formula	symmetry	theory	result
Hf₂Mn	P3̄m1	r²SCAN	density of electronic states at εF 0.38 per eV per atom
UVO5	Pbcm	HSE06	calculated bandgap energy 2.24 eV
Pd₆Pt₂Bi	C2/m	r²SCAN	calculated bandgap energy 0.00 eV
Cd3ZnSe4	P-43m	r2SCAN+rVV10 shifted to the HSE06 gap	linear absorption coefficient (direct transitions, 589 nm) 4.8 per μm; ideal PCE at 0.5 μm absorber thickness (direct transitions only) 27.7 %
Mg₂MnTaO₆	P2₁/m	r2SCAN+U	avg. Bader vol. (Mg) 5.0 Å3; avg. Bader vol. (Mn) 8.0 Å3; avg. Bader vol. (Ta) 8.7 Å3; avg. Bader vol. (O) 12.9 Å3
KOsCl₆	C2/c	r2SCAN+rVV10	minimum osmium–chlorine bond distance d_min 2.30 angstrom; minimum potassium–chlorine bond distance d_min 3.18 angstrom
Ca₅MnCl₁₂	C2/m	r2SCAN+U+rVV10	principal component of the electric field gradient at the manganese site 1.42 ×10²¹ V/m²; Mn quadrupolar asymmetry parameter ηQ 0.00; magnitude of the Mn quadrupole coupling constant 11.3 MHz; highest zero-field quadrupole resonance frequency of the Mn nuclei 3.40 MHz
Gd₂Si₄CN₆	P2₁/c	r²SCAN	bulk modulus B 176 GPa
Ac₃Al₂CrO₉	P3̄m1	r2SCAN+U	V/N 11.8 Å³ per atom
Fe₃Ni₂Ir	Cmmm	r²SCAN	absolute value of the spin moment μS at the Fe site (SOC included) 2.97 μB
YbFe₄Ge₂	P4₂/mnm	r²SCAN	μ0M 1.12 T; spin polarization at the Fermi level -40 %
Ca₂MgPd₃Sn₄	P4̄m2	r²SCAN	ρλ figure of merit along the worst transport axis 19.8 ×10⁻¹⁶ Ω m²